DFT results

Q: What does r2SCAN meta-GGA give for a neutral missing Li atom (6-fold site) in CuLi2O4Rh [P2/m] (supercell size: 32 atoms) (remark: doubtful)?
A: The net spin magnetic moment per cell is 1 Bohr magnetons.

Task: estimate the DFT (PBEsol) result for a Rh dopant on a Nb site in ilmenite-type LiNbO3 [R-3] (site fraction 1/8).
Answer: net spin magnetic moment per cell 1.999 Bohr magnetons and largest atomic spin magnetic moment 0.990 Bohr magnetons

Task: estimate the GAM result for a neutral O vacancy (site 3 of 8) in HfTiSi2O8 [Cm] (36-atom cell).
Answer: net spin magnetic moment per cell 2 Bohr magnetons

Task: estimate the r2SCAN meta-GGA result for the neutral F interstitial in AlH6LiRb2 [P-3m1] (supercell size: 60 atoms).
Answer: net spin magnetic moment per cell 1 Bohr magnetons and largest atomic spin magnetic moment 0.040 Bohr magnetons

Q: What does r2SCAN+rVV10 give for an O dopant on a F site (site 6 of 6) in a sheet of CuF12V2 (O doping level: 8.33%)?
A: The net spin magnetic moment per cell is 2 Bohr magnetons and the largest atomic spin magnetic moment is 1.155 Bohr magnetons.

Q: What does DFT (PBEsol) give for a neutral missing As atom (site 2 of 5) in Al2As5Ga6P3 [Pm] (supercell size: 32 atoms) (remark: doubtful)?
A: The net spin magnetic moment per cell is 0.481 Bohr magnetons and the largest atomic spin magnetic moment is 0.073 Bohr magnetons.

Task: estimate the SOGGA result for a neutral missing Ga atom (site 6 of 7) in As6Ga7P [Cm] (supercell size: 42 atoms) (remark: doubtful).
Answer: net spin magnetic moment per cell 0.496 Bohr magnetons and largest atomic spin magnetic moment 0.051 Bohr magnetons

Q: What does r2SCAN+rVV10 give for a neutral Al vacancy (next to 10 Al and 2 Mn) in MnAl5 [P-62m] (36-atom cell) (remark: doubtful: the cell isn't fully relaxed)?
A: The net spin magnetic moment per cell is 1.851 Bohr magnetons and the largest atomic spin magnetic moment is 2.583 Bohr magnetons.